{"compound": "amorphous multicomponent oxide with In, Ga and Zn cations in a mole ratio of 2:1:1", "system": "In atom (bonded to 5 O and 1 H; to 6 O without the defect; 1.91 Å from the defect) at interstitial H (charge -1; as H on metal; nearest metals In at 1.8 Å, In at 1.9 Å, Zn at 2.7 Å, Zn at 3.0 Å and In at 3.2 Å)", "method": "HSE06 on r2SCAN geometries", "remark": "such values missed their lab check, which had only other elements; a learned potential made the glass; usually not the lowest form at this charge", "C_Q (e²qQ/h) of ¹¹⁵In [MHz]": -150}
{"compound": "In2O3 (amorphous)", "system": "In atom (bonded to 6 O; 2.84 Å from the defect) at interstitial H (charge -1; as H on metal; nearest metals In at 1.9 Å, In at 2.0 Å, In at 2.8 Å, In at 3.3 Å and In at 3.6 Å)", "method": "HSE06 on r2SCAN geometries", "remark": "such values missed their lab check, which had only other elements; a learned potential made the glass; usually not the lowest form at this charge", "C_Q (e²qQ/h) of ¹¹⁵In [MHz]": -274}